Computed values

HSE06 + SOC predicts that free holes in monoclinic GaF₂ (C2/c) has a S at carrier concentration 1e+18 cm⁻³ and T = 900 K of 722 μV K⁻¹, a S at carrier concentration 1e+19 cm⁻³ and T = 900 K of 524 μV K⁻¹, a S at carrier concentration 1e+20 cm⁻³ and T = 900 K of 327 μV K⁻¹ and a S at carrier concentration 1e+21 cm⁻³ and T = 900 K of 136 μV K⁻¹.
r2SCAN + SOC gives electrons in Cs2H6TeO6Cl2 (P21/c) a S at carrier concentration 1e+18 cm⁻³ and T = 900 K of -617 μV K⁻¹, a S at carrier concentration 1e+19 cm⁻³ and T = 900 K of -419 μV K⁻¹, a S at carrier concentration 1e+20 cm⁻³ and T = 900 K of -226 μV K⁻¹ and a S at carrier concentration 1e+21 cm⁻³ and T = 900 K of -54 μV K⁻¹.
HSE06 + SOC predicts that mobile electrons in tarbuttite (zinc hydroxyphosphate) has a S at carrier concentration 1e+18 cm⁻³ and T = 900 K of -528 μV K⁻¹, a S at carrier concentration 1e+19 cm⁻³ and T = 900 K of -332 μV K⁻¹ and a S at carrier concentration 1e+20 cm⁻³ and T = 900 K of -151 μV K⁻¹.
r2SCAN + SOC gives free holes in orthorhombic LaTiAsO₂ (Cmcm) (remark: The undoped crystal's own electrons and holes change the coefficient by 10 μV/K or more up to 10¹⁹ per cm³ at 300 K, up to 10²⁰ at 600 K and up to 10²⁰ at 900 K, and the second set's often at heavier doping and lower temperature too. Those values, of which some even have their sign reversed, hang on the overlap, and on giving electrons and holes the same relaxation time. r2SCAN can close a real gap. HSE06 gives these bands a gap of 0.04 eV) a S at carrier concentration 1e+18 cm⁻³ and T = 900 K of -16 μV K⁻¹, a S at carrier concentration 1e+19 cm⁻³ and T = 900 K of -7 μV K⁻¹ and a S at carrier concentration 1e+20 cm⁻³ and T = 900 K of 52 μV K⁻¹.